Co6NiTa2Ti2 in P3m1
functional: MACE-MPA-0 (machine-learned potential)
lowest q = 0 optical phonon frequency ν_opt (minus sign if imaginary): 53.64 cm-1

CClN in Pmmn, at 1.5 GPa
functional: PET-OMat-S+D3(BJ) (machine-learned potential)
lowest q = 0 optical phonon frequency ν_opt (minus sign if imaginary): 79.06 cm-1

Ba2PtCu in P21/m
functional: PET-OMAD-S (machine-learned potential)
lowest q = 0 optical phonon frequency ν_opt (minus sign if imaginary): 37.60 cm-1

Hf2PdSi2 in C2/m
functional: PET-OMat-S (machine-learned potential)
lowest q = 0 optical phonon frequency ν_opt (minus sign if imaginary): 88.35 cm-1

CuCoSnSe4 in Imma
functional: MACE-MPA-0 (machine-learned potential)
lowest q = 0 optical phonon frequency ν_opt (minus sign if imaginary): 46.75 cm-1

C52H46O4 in P-1, at 2 GPa
functional: PET-MAD-S 1.6+D3(BJ) (machine-learned potential)
lowest q = 0 optical phonon frequency ν_opt (minus sign if imaginary): 39.93 cm-1

Mn14FeAl in Amm2
functional: SevenNet-0 (machine-learned potential)
lowest q = 0 optical phonon frequency ν_opt (minus sign if imaginary): 51.13 cm-1

MoCr3B4 in Pm
functional: PET-OMat-S (machine-learned potential)
lowest q = 0 optical phonon frequency ν_opt (minus sign if imaginary): 208.5 cm-1

ordered BaZn0.5Mg0.5 in Imm2
functional: PET-OMat-S (machine-learned potential)
lowest q = 0 optical phonon frequency ν_opt (minus sign if imaginary): 40.32 cm-1

CH4N2O in P21212, pressurized to 2 GPa
functional: HSE06+D3(BJ)
lowest q = 0 optical phonon frequency ν_opt (minus sign if imaginary): 96.02 cm-1

NiCuAl4 in C2/m
functional: PET-OMat-S (machine-learned potential)
lowest q = 0 optical phonon frequency ν_opt (minus sign if imaginary): 105.4 cm-1

Ba4Fe in Pm-3m
functional: GGA-PBEsol
lowest q = 0 optical phonon frequency ν_opt (minus sign if imaginary): 37.57 cm-1

Ta2CrCu in P4/mmm
functional: GGA-PBEsol
lowest q = 0 optical phonon frequency ν_opt (minus sign if imaginary): 95.30 cm-1

La6MoO12 in R-3
functional: PET-OMat-S (machine-learned potential)
lowest q = 0 optical phonon frequency ν_opt (minus sign if imaginary): 89.52 cm-1

Sc4Sb2PTe in P4/mmm
functional: GGA-PBEsol
lowest q = 0 optical phonon frequency ν_opt (minus sign if imaginary): 54.59 cm-1

Ti4AlGeC2 in P-6m2
functional: PET-OMat-S (machine-learned potential)
lowest q = 0 optical phonon frequency ν_opt (minus sign if imaginary): 99.55 cm-1

BaAgAl3 in I4mm
functional: GGA-PBEsol
lowest q = 0 optical phonon frequency ν_opt (minus sign if imaginary): 92.03 cm-1

Li3Nb2S11 in C2/c
functional: GGA-PBEsol
lowest q = 0 optical phonon frequency ν_opt (minus sign if imaginary): 20.24 cm-1

HoAs2O4Cl in P4/mmm
functional: SevenNet-0 (machine-learned potential)
lowest q = 0 optical phonon frequency ν_opt (minus sign if imaginary): -248.5 cm-1

Ag2ZnSiTe4 in I-4
functional: GGA-PBEsol
lowest q = 0 optical phonon frequency ν_opt (minus sign if imaginary): 29.31 cm-1

CdMg2S2Se in R3m
functional: PET-OMAD-S (machine-learned potential)
lowest q = 0 optical phonon frequency ν_opt (minus sign if imaginary): 43.46 cm-1

InB4N5 in Imm2
functional: GGA-PBEsol
lowest q = 0 optical phonon frequency ν_opt (minus sign if imaginary): 158.6 cm-1
energy at which optical absorption first reaches 10 per micrometre: 4.023 eV
R(589 nm): 18.37 %
refractive index n (λ = 589 nm): 2.500
k (589 nm): 0.003
refractive index n (λ = 193 nm): 2.744

ZnSnCl6 in P312
functional: MACE-MPA-0 (machine-learned potential)
lowest q = 0 optical phonon frequency ν_opt (minus sign if imaginary): 48.79 cm-1

SrNiPdSi in R3m
functional: SevenNet-l3i5 (machine-learned potential)
lowest q = 0 optical phonon frequency ν_opt (minus sign if imaginary): 76.07 cm-1

Fe5Te4 in I4/m
functional: MACE-MPA-0 (machine-learned potential)
lowest q = 0 optical phonon frequency ν_opt (minus sign if imaginary): 67.47 cm-1

silver cyanide (AgCN) in P6mm
functional: PBEsol+D3(BJ)
remark: doubtful: it relaxed to a cell whose proportions differ from the given one's by over 8%
lowest q = 0 optical phonon frequency ν_opt (minus sign if imaginary): 156.9 cm-1

delafossite CuInO2 in R-3m, -0.5% uniaxial strain along [1-100]
functional: SevenNet-l3i5+D3(BJ) (machine-learned potential)
lowest q = 0 optical phonon frequency ν_opt (minus sign if imaginary): 120.1 cm-1

CaTeSe2 in P4mm
functional: GGA-PBEsol
lowest q = 0 optical phonon frequency ν_opt (minus sign if imaginary): 50.96 cm-1

C2H10N2OSe3W in P21/c
functional: PET-OMat-S+D3(BJ) (machine-learned potential)
remark: doubtful: it relaxed to a cell whose proportions differ from the given one's by over 8%
lowest q = 0 optical phonon frequency ν_opt (minus sign if imaginary): 31.94 cm-1

Co2NiSn in P4/mmm, at the lattice parameters of Pd2NiSn
functional: SevenNet-l3i5 (machine-learned potential)
lowest q = 0 optical phonon frequency ν_opt (minus sign if imaginary): 17.24 cm-1

Mn8C in Fm-3m
functional: r²SCAN
remark: doubtful
lowest q = 0 optical phonon frequency ν_opt (minus sign if imaginary): 116.7 cm-1

V3Cr2C2N3 in R3m
functional: MACE-MPA-0 (machine-learned potential)
lowest q = 0 optical phonon frequency ν_opt (minus sign if imaginary): -56.71 cm-1